Simulation summary

Q: What does r²SCAN give for F-43m InSb containing 4.5×10²⁰ cm⁻³ of Sn_Sb defects (3.12% of Sb sites) (ordered doping with neutral centers, lattice parameters constrained to undoped r2SCAN+rVV10 values, excluding spin-orbit coupling) (remark: not checked against measurements)?
A: The hole–dopant scattering potential (rms matrix element × cell volume) for states 0.48 Å⁻¹ apart and 0.25 eV from the band edge is 86 eV Å³.

Q: What does LAK on r2SCAN geometries give for F-43m GaAs containing 6.9×10²⁰ cm⁻³ of Mn_Ga defects (3.12% of Ga sites) (non-SOC calculation, ordered array of charge-neutral dopants, undoped r2SCAN cell parameters, dopant point group -43m) (remark: not checked against measurements)?
A: The hole–dopant scattering potential (rms matrix element × cell volume) for states 0.55 Å⁻¹ apart and 0.27 eV from the band edge is 110 eV Å³.

Task: estimate the LAK on r2SCAN geometries result for F-43m ZnTe containing 2.8×10²⁰ cm⁻³ of Li_Zn defects (1.56% of Zn sites) (ordered doping with neutral centers, lattice parameters constrained to undoped r2SCAN+rVV10 values, excluding spin-orbit coupling) (remark: not checked against measurements).
Answer: hole–dopant scattering potential (rms matrix element × cell volume) for states 0.45 Å⁻¹ apart and 0.14 eV from the band edge 19 eV Å³

Task: estimate the LAK on r2SCAN geometries result for F-43m SiGe containing 3.7×10²⁰ cm⁻³ of Be_Si defects (1.56% of Si sites) (atomically ordered alloy, neutral dopants on a regular lattice, r2SCAN cell of the dopant-free crystal, SOC off) (remark: not checked against measurements).
Answer: hole–dopant scattering potential (rms matrix element × cell volume) for states 0.49 Å⁻¹ apart and 0.26 eV from the band edge 73 eV Å³

Task: estimate the r²SCAN result for diamond (Fd-3m) with B on 0.781% of the C sites (1.4×10²¹ cm⁻³) (periodic array of neutral dopants, at the undoped r2SCAN lattice, no spin-orbit coupling) (remark: not checked against measurements).
Answer: hole–dopant scattering potential (rms matrix element × cell volume) for states 0.76 Å⁻¹ apart and 0.51 eV from the band edge 21 eV Å³

Q: What does LAK on r2SCAN geometries give for AlSb (F-43m) with Be on 3.12% of the Al sites (5.4×10²⁰ cm⁻³) (periodic array of neutral dopants, at the undoped r2SCAN+rVV10 lattice, no spin-orbit coupling) (remark: not checked against measurements)?
A: The hole–dopant scattering potential (rms matrix element × cell volume) for states 0.51 Å⁻¹ apart and 0.21 eV from the band edge is 33 eV Å³.

Q: What does TASK on r2SCAN geometries give for F-43m AlP containing 3.8×10²⁰ cm⁻³ of Be_Al defects (1.56% of Al sites) (regularly spaced neutral dopants, constrained to the pristine r2SCAN cell, no SO coupling) (remark: not checked against measurements)?
A: The hole–dopant scattering potential (rms matrix element × cell volume) for states 0.50 Å⁻¹ apart and 0.12 eV from the band edge is 33 eV Å³.

Q: What does LAK on r2SCAN geometries give for crystalline germanium (Fd-3m) doped to 1.4×10²¹ cm⁻³ with substitutional zinc (3.12 atomic percent) (regularly spaced neutral dopants, constrained to the pristine r2SCAN cell, no SO coupling, CBM assigned to the L point) (remark: not checked against measurements)?
A: The hole–dopant scattering potential (rms matrix element × cell volume) for states 0.78 Å⁻¹ apart and 0.40 eV from the band edge is 160 eV Å³.

Task: estimate the LAK on r2SCAN+rVV10 geometries result for 2H-MoS2 (P63/mmc) with Sb on 1% of the S sites (3.7×10²⁰ cm⁻³) (bulk layered crystal, periodic array of neutral dopants, at the undoped r2SCAN+rVV10 lattice, no spin-orbit coupling) (remark: not checked against measurements).
Answer: hole–dopant scattering potential (rms matrix element × cell volume) for states 0.46 Å⁻¹ apart and 0.31 eV from the band edge 77 eV Å³

Task: estimate the r²SCAN result for BAs (F-43m) with Zn on 3.12% of the B sites (1.1×10²¹ cm⁻³) (periodic array of neutral dopants, at the undoped r2SCAN lattice, no spin-orbit coupling) (remark: not checked against measurements).
Answer: hole–dopant scattering potential (rms matrix element × cell volume) for states 0.66 Å⁻¹ apart and 0.48 eV from the band edge 110 eV Å³

Task: estimate the HSE06 on r2SCAN+rVV10 geometries result for hexagonal 2H-MoS2 (P63/mmc) with S sites 1.56% occupied by P (5.8×10²⁰ dopants/cm³) (ordered uncharged dopants in a bulk layered crystal, r2SCAN+rVV10-optimized lattice of the undoped material, spin-orbit effects ignored) (remark: not checked against measurements).
Answer: hole–dopant scattering potential (rms matrix element × cell volume) for states 0.57 Å⁻¹ apart and 0.48 eV from the band edge 140 eV Å³

Q: What does r²SCAN give for F-43m InSb containing 4.5×10²⁰ cm⁻³ of Cd_In defects (3.12% of In sites) (ordered doping with neutral centers, lattice parameters constrained to undoped r2SCAN+rVV10 values, excluding spin-orbit coupling) (remark: not checked against measurements)?
A: The hole–dopant scattering potential (rms matrix element × cell volume) for states 0.48 Å⁻¹ apart and 0.25 eV from the band edge is 50 eV Å³.